First-principles data

formula, symmetry, case, functional, remark, result
W vacancy near the h-BN/monolayer WSe2 interface, -, "3.2 Å into the monolayer WSe2 from interface 2, at a site bonded to 6 Se", HSE06+D3(BJ), one site in one model; includes a wider rearrangement of the stack; the carrier is trapped on other atoms nearby; not converged with the cell's size; this method missed its lab check, "unrelaxed -1 → -2 transition level above the valence band of monolayer WSe2 1.33 eV; reorganization energy in the final charge state, q = -1 → -2 0.11 eV; unrelaxed -2 → -1 transition level above the valence band of monolayer WSe2 1.14 eV; reorganization energy in the final charge state, q = -2 → -1 0.09 eV; offset ΔQ of the potential energy minima in the configuration coordinate diagram, -1/-2 2.9 amu^½ Å"
c-Si, -, "gallium–chromium defect pair (Ga_Si–Cr_i), net spin 4 μB at charge +1 and 5 μB at charge 0", DD-r2SCAN, "the carrier changes its orbital on the way; such barriers missed their lab check, and real ones can be far lower", hole capture barrier from Marcus theory (initial charge state 0) 0.13 eV
diamond-cubic Ge, Fd-3m, "vacancy of Ge next to interstitial F, net spin 2 μB at charge -1 and 1 μB at charge -2", DD-r2SCAN, the spin is unsure; one vibration describes it poorly; from an extrapolated curve; such values missed their lab check, "Huang–Rhys factor in charge state -2, starting from the geometry of charge state -1 21"
(Si2O)≡Si• + Cl near the interface of HfO2/SiO2 on Si(001), -, "0.5 Å into the Si from interface 4, the lower (001) face of Si against SiO2", HSE06, one site in one model; shallow levels aren't counted; a lower structure may be missing, stable charge state throughout the Si band gap 0.00 e
cubic Y2O3, Ia-3, "Ti on Y's site, charge 0, spin 1/2, on the Y site with 6 O at a mean 2.28 Å, about S6 symmetry, nucleus: Y with 6 O at 2.25 to 2.32 Å, 3.46 Å from the atom with the most spin, mean of 6 alike", HSE06, hardly checked against measurements for such a metal; the isotropic part lacks core polarization, smallest-magnitude principal value of the ⁸⁹Y hyperfine tensor -0.92 MHz; yttrium-89 principal hyperfine coupling of intermediate magnitude -1.05 MHz; yttrium-89 principal hyperfine coupling of greatest magnitude -1.30 MHz
a-C:H with 36 at.% H (modeled as C96H54), -, "reaction C=C + HBr → C(Br)-CH of one molecule with one C=C bond, at one 1.32 Å bond picked as typical, with the attacked C bonded to 3 C, and the double bond's other C to 3 C at angles of 116° and 126° to the bond", rev-vdW-DF2 on r2SCAN+rVV10 geometries, not checked against measurements; the glass is a bond-switching model, ΔE(free molecule + empty glass → pre-reaction complex) -0.34 eV
α-cristobalite SiO2(101) surface with 4.9 single silanol groups/nm², -, "reaction O-BEt2* + NH3 → O-BEt(NH2)* + C2H6 (co-reactant's ligand exchange; following O-H* + BEt3 → O-BEt2* + C2H6; the grafted B is bonded to one O of the surface), 1.63 nm² cell", r2SCAN+rVV10, -, theoretical band gap of the thin slab before the reaction step (surface states included) 5.38 eV; theoretical HOMO–LUMO gap of the thin slab at the TS (including surface states) 5.39 eV; theoretical thin-slab band gap including surface states after the reaction and removal of any gaseous product 5.83 eV
baddeleyite (ZrO2), -, "carbon–yttrium defect pair (CO–YZr), charge +3, at a 3-fold site of O, C1 symmetry, local vibrational mode: the 3rd highest of 3", r2SCAN, "its lab check passed, but had no case like this", ω_harm 859 cm⁻¹; harmonic wavenumber ν̃ with the defect's carbon-12 atom replaced by carbon-13 854 cm⁻¹
the reaction TiI4* → TiI3* + I* on Si-terminated C54-TiSi2(111) precovered with 5.9 I per nm², -, 1.36 nm² cell, rev-vdW-DF2, "this method missed its lab check on clean surfaces' barriers; the layer has a lower arrangement that the search missed; the surface itself rearranges; only an estimate, as no saddle converged", activation barrier relative to the adsorbed reactant 2.42 eV; ETS − E(gas-phase reactant) 1.81 eV
the reactant complex of the gas-phase reaction HfCpCl3 + Si(NH2)(OSiH3)3 → Hf(NHSi(OSiH3)3)CpCl2 + HCl, -, singlet; second reactant: a molecular model of an amino group on oxide; surface modeled: silicon oxynitride, r2SCAN-D4//ωB97X-D3(BJ), not checked against measurements, ΔH(298 K) relative to separated reactants -78.8 kJ/mol
"solid Cu(C8H23Si3)(C11H20N2) (C8H23Si3 has SMILES CC[Si-]([Si](C)(C)C)[Si](C)(C)C, C11H20N2 has SMILES CC(C)(C)n1[c-][n+](C(C)(C)C)cc1)", -, "molecular crystal, space group P-1, 2 formula units per primitive cell", r2SCAN-D4//rev-vdW-DF2, "the same calculation in rev-vdW-DF2 missed its lab check on differences between like compounds; melting and decomposition are ignored; this method overstates metal-organics' vapor pressures, on average over tenfold", vapour pressure at 25 °C expressed as log₁₀(p/Pa) -3.5; vapour pressure at 125 °C expressed as log₁₀(p/Pa) 2.2; vapour pressure at 175 °C expressed as log₁₀(p/Pa) 4.1; vapour pressure at 225 °C expressed as log₁₀(p/Pa) 5.6; sublimation point at 1 Torr 396 K
rutile TiO2 with 1 Er for Ti and 1 Ta for Ti in 16 formula units, -, "lowest arrangement found, stress-free, space group Cm, the ideal rutile cell's axes a ≤ b, single domain at 0 K and fixed strain", r2SCAN+rVV10 with PBEsol's Born charges and ε∞, "this method missed its lab check; the rutile cell can't hold a distortion that may lower it; a very soft mode makes the permittivity uncertain along one axis; functionals disagree on how polar it is; the cell is polar, so this may be a frozen ferroelectric's response; undoped rutile TiO2 comes out much too soft", minimum eigenvalue of the total (electronic + ionic) dielectric tensor 243; middle eigenvalue of the static dielectric tensor 357; ε_static (largest eigenvalue) 650